Simulation summary

Within LDA, 1T-GeSe2 [P-3m1] (using the SnSe2 cell parameters) (remark: doubtful) is found to have a DOS within ~0.2 eV of EF of 0.312 states/eV per atom.

Within PBE, WMoN2 [P-6m2] (+1% biaxial strain in the (0001) plane) is found to have a DOS within ~0.2 eV of EF of 0.567 states/eV per atom, an average Fermi velocity of 5.982 10⁵ m/s, an energy relative to the unstrained structure of 3.784 meV atom⁻¹ and a direction-averaged in-plane stress σip (positive for tension) of 6.144 GPa.

MoP2 [Cmc21] (shear strain of +1.5% between the [100] and [010] directions) was studied in LDA, where its DOS within ~0.2 eV of EF equals 0.164 states/eV per atom, its energy relative to the unstrained structure equals 1.316 meV atom⁻¹ and its shearing stress (τ) equals 1.970 GPa.

GaHgSeTe [P-6m2] (using the InGaSeTe cell parameters) was studied in AM05, where its DOS within ~0.2 eV of EF equals 0.494 states/eV per atom.

Within LDA, CrVS4 [P-6m2] (+1.5% biaxial strain in the (0001) plane, other dimensions held) is found to have a DOS within ~0.2 eV of EF of 0.498 states/eV per atom and a largest atomic spin magnetic moment of 0.000 μB.

Nb2TaP3 [Immm] was studied in r²SCAN, where its DOS within ~0.2 eV of EF equals 0.640 states/eV per atom.

Within rSCAN, CuSb2GaTe5 [P3m1] (+3.6% biaxial strain in the (0001) plane) is found to have a DOS within ~0.2 eV of EF of 0.294 states/eV per atom.

SnAgIn2 [P4/mmm] was studied in r²SCAN, where its DOS within ~0.2 eV of EF equals 0.399 states/eV per atom and its average Fermi velocity equals 8.291 10⁵ m/s.